Within HSE06 hybrid DFT, Zn4N2HF (space group F222) is found to have a calculated bandgap energy of 2.74 eV. Au5Ga2Sn2 (space group P-1) was studied in vdW-DF-cx, where its calculated bandgap energy equals 0.00 eV. The (100) surface of Zr5GaSn2 (space group I4/mcm) (11.1 Å film) was studied in HSE06 hybrid DFT, where its calculated bandgap energy equals 0.00 eV. Within HSE06 hybrid DFT, LaRh₂B₂N(100) surface (space group #139) (7.7 Å thick layer) is found to have a calculated bandgap energy of 0.00 eV. CaPtPdIn(110) surface (space group #216) (7.1 Å thick layer) was studied in r2SCAN+SOC, where its calculated bandgap energy equals 0.00 eV. Within HSE06 hybrid DFT, BaMg₂As₂ (space group #139) is found to have a calculated bandgap energy of 1.10 eV. Within HSE06 hybrid DFT, BaPdP(110) surface (space group #109) (12.4 Å thick layer) is found to have a calculated bandgap energy of 0.00 eV. Within r2SCAN meta-GGA, Mo2As2P (space group Cm) is found to have a calculated bandgap energy of 0.00 eV. WRu₃CoSi₅ (space group #99) was studied in GGA-PBEsol, where its calculated bandgap energy equals 0.00 eV. AuCu₂NiSn₂(100) surface (space group #12) (13.0 Å thick layer) was studied in HSE06 hybrid DFT, where its calculated bandgap energy equals 0.00 eV. Within HSE03, La₃AuAg₃(010) surface (space group #44) (9.4 Å thick layer) is found to have a calculated bandgap energy of 0.00 eV. LiCu2TaSeS3 (space group Cm) was studied in evGW@r2SCAN, where its calculated bandgap energy equals 3.33 eV. Within HISS, the (100) surface of UCuBi2 (space group P4/nmm) (9.0 Å film) (remark: not the ground state) is found to have a calculated bandgap energy of 0.00 eV. PtBiS (space group #198) was studied in HSE06 hybrid DFT, where its calculated bandgap energy equals 0.00 eV. Sc₃In₂Se₆(010) surface (space group #12) (17.3 Å thick layer) was studied in HSEsol, where its calculated bandgap energy equals 0.00 eV. Within GGA-PBEsol, a (100) surface slab of SrScP (thickness ≈ 10 Å, indices referred to the ordered cell, Y substituted for the outermost Sc) is found to have a calculated bandgap energy of 0.00 eV. Within rev-vdW-DF2, a (11-20) film of Cs3K2AuAs2 (about 9 Å thick (on the ordered crystal's own axes), with Cu for the outermost Au) (remark: doubtful: the gap is so narrow that the bands may be crossed or inverted) is found to have a calculated bandgap energy of 0.03 eV. Within HSE06 hybrid DFT, SrPb₃Ti₂O₈ (space group #38) is found to have a calculated bandgap energy of 2.38 eV. TiTa₂Ru₄Al(11-20) surface (space group #166) (4.3 Å thick layer) was studied in HSE06 hybrid DFT, where its calculated bandgap energy equals 0.00 eV. SrAgZn (space group #189) was studied in r2SCAN meta-GGA, where its calculated bandgap energy equals 0.00 eV. The (101) surface of Zr4CoPt (space group P4/mcc) (8.3 Å film) was studied in HSE12+SOC, where its calculated bandgap energy equals 0.00 eV. Mg₃Zr₄(0001) surface (space group #176) (7.5 Å thick layer) was studied in r2SCAN+rVV10, where its calculated bandgap energy equals 0.00 eV. MoW₂Pt₁₂ (space group #87) was studied in r2SCAN meta-GGA, where its calculated bandgap energy equals 0.00 eV. MnRh₅In₄(110) surface (space group #123) (8.9 Å thick layer) was studied in GGA-PBEsol, where its calculated bandgap energy equals 0.00 eV.